GaN (wurtzite), Nd content 33.3% of cation sites, stress-free, one quasi-random Ga32Nd16N48 cell, single domain
functional: HSE06
remark: not checked against measurements
elastic constant C11: 206 GPa
elastic constant C12: 109 GPa
elastic constant C13: 107 GPa
elastic constant C33: 223 GPa
elastic constant C44: 50 GPa

polar orthorhombic (Pca21) ZrO₂ with Mg on 6.25% of the cation sites and W on 6.25% of the cation sites, stress-free, one quasi-random Zr28Mg2W2O64 cell, single domain, axis 1 the long one and 3 along the polarization as counted from fluorite
functional: LDA
remark: not checked against measurements
elastic constant C11: 368 GPa
elastic constant C22: 375 GPa
elastic constant C33: 361 GPa
elastic constant C23: 126 GPa
elastic constant C13: 115 GPa
elastic constant C12: 150 GPa

GaN (wurtzite), Li content 4.17% and Ta content 4.17% of cation sites, stress-free, one quasi-random Ga44Li2Ta2N48 cell, single domain
functional: HSE06
remark: not checked against measurements
elastic constant C11: 338 GPa
elastic constant C12: 128 GPa
elastic constant C13: 96 GPa
elastic constant C33: 356 GPa
elastic constant C44: 92 GPa

polar o-HfO₂ with 6.25% of the cations replaced by Tb and 1.56% of the O sites left vacant as compensation, stress-free, one quasi-random Hf30Tb2O63 cell, single domain, axis 1 the long one and 3 along the polarization as counted from fluorite
functional: r2SCAN
remark: not checked against measurements
elastic constant C11: 363 GPa
elastic constant C22: 393 GPa
elastic constant C33: 391 GPa
elastic constant C23: 128 GPa
elastic constant C13: 109 GPa
elastic constant C12: 141 GPa